First-principles data

crystal  symmetry  method  formation energy per atom [eV atom⁻¹]
LiAlGe  F-43m  DFT (r2SCAN)  -0.36